r²SCAN+rVV10//rev-vdW-DF2 run on AlH3(N(CH3)3)* → AlH2(N(CH3)3)* + H* on Ir(111) precovered with 6.8 Cl per nm², A = 1.03 nm² (remark: the same calculation in rev-vdW-DF2 missed its lab check on clean surfaces' barriers; the saddle has no imaginary mode on a rigid slab; the clean surface's value is doubtful) finished: ΔETS relative to the clean surface (gas-phase reference for both) = -0.08 eV